DFT results

compound & space group & functional & electron–phonon coupling constant times mean square phonon energy [meV²] & Allen–Dynes logarithmic average frequency [meV] \\
\hline
Pd4PtAlI2 & I4/mmm & DFT (PBEsol) & 26 & 8.9 \\